Calculated properties

Within PET-OMAD-S (machine-learned potential), CaCdC₂O₆ [R3̄, no. 148] is found to have a ΔH_mix relative to CaCO₃ (R3̄c) and CdCO₃ (R3̄c) of -2.248 meV atom⁻¹.